DFT results

Formula; Space group; System; Method; Remark; Result
LaNiO4; P-1; -; HSE06; -; lowest optical phonon at the zone centre (negative if imaginary) 94.06 cm⁻¹
ordered Ga0.4Al0.6Sb; I-4m2; -; r2SCAN; -; volume 29.2 Å³/atom
MgBe2ZnSe4; P-42m; -; HSE06+BSE; -; refractive index at 589 nm with excitons 2.644
YAgS2; P2/m; -; PBEsol; -; static dielectric constant 14.7
Ac2SeSBr2; P-4m2; -; PET-OMat-S (machine-learned potential); -; volume 33.5 Å³/atom
Cu2CdSnSeSTe2; Cm; -; HSE06; doubtful: it includes the strain energy of another functional's geometry; formation energy -0.40 eV/atom
ordered Ge0.5Si2.5C; R3m; -; optPBE-vdW; -; volume 15.5 Å³/atom
NaBrF2; P63/mmc; -; BEEF-vdW; -; electron effective mass 0.89 m_e
A15 V3Rh; -; -; mBEEF; doubtful: the average over energy may be far from the value at the Fermi level itself, and can even change the other way; density of states within about 0.2 eV of the Fermi level 0.639 states/eV per atom
ordered Sn0.5Ge1.5C; Cm; -; SCAN; -; density of states within about 0.2 eV of the Fermi level 0.287 states/eV per atom
titanium nitride; -; +1.5% equibiaxial strain in (001); HSE06; -; "density of states within about 0.2 eV of the Fermi level 0.340 states/eV per atom; mean Fermi velocity 8.840 10⁵ m/s"
Cu2CdPbS4; I-42m; on the lattice of Cu2CdGeS4; PET-MAD-S 1.6 (machine-learned potential); -; lowest optical phonon at the zone centre (negative if imaginary) 37.30 cm⁻¹